Computed values

wurtzite ZnO (P6$_{3}$mc), substitutional antimony on the zinc site, charge state +3
functional: DFT (r2SCAN)
q$_{Bader}$(O) averaged over 3 atoms 1.9 Å from the defect center: -1.25 e
net atomic charge from Bader analysis for one O atom 2.0 Å from the center of the defect: -1.25 e
net atomic charge from Bader analysis for one O atom 2.1 Å from the center of the defect: -1.28 e
q$_{Bader}$(Zn) averaged over 3 atoms 3.1 Å from the defect center: 1.28 e
q$_{Bader}$(Zn) averaged over 6 atoms 3.4 Å from the defect center: 1.28 e
net atomic charge from Bader analysis for one Zn atom 3.5 Å from the center of the defect: 1.29 e